Task: estimate the DFT-PBEsol result for RbIBr in #12.
Answer: computed band-gap energy 2.00 eV

Task: estimate the DFT-PBEsol result for AlB4N5 in #160 ((0001) plane strained biaxially by +1%, remaining dimensions unchanged).
Answer: E(ε) − E(0) 3.228 meV per atom and mean in-plane normal stress in the tension-positive convention 7.955 GPa